formula; space group; theory; result
BaSrCdPBi; Cmc21, no. 36; DFT-PBEsol; "G_VRH 22.25 GPa; Young's modulus (Voigt–Reuss–Hill average) 55.70 GPa; Poisson's ratio from the Hill-averaged bulk and shear moduli 0.252; longitudinal wave speed cL in a polycrystal 3.316 km s⁻¹; polycrystalline transverse sound velocity 1.911 km s⁻¹; Debye temperature from elastic wave velocities 200.1 K"
Sr3YZn4; P4/mmm, no. 123; PET-MAD-S 1.6 (machine-learned potential); "G_VRH 22.38 GPa; Young's modulus (Voigt–Reuss–Hill average) 54.88 GPa; elastic stiffness constant C11 56.70 GPa; elastic stiffness constant C12 20.82 GPa; elastic stiffness constant C13 21.49 GPa; elastic stiffness constant C33 60.00 GPa"